DFT results

BaZnBi2 in I4/mmm, holes
functional: HSE06 + spin-orbit coupling
Seebeck coefficient S at T = 900 K and doping concentration 1e+18 cm⁻³: -5 uV/K
Seebeck coefficient S at T = 900 K and doping concentration 1e+19 cm⁻³: -4 uV/K
Seebeck coefficient S at T = 900 K and doping concentration 1e+20 cm⁻³: 6 uV/K
Seebeck coefficient S at T = 900 K and doping concentration 1e+21 cm⁻³: 39 uV/K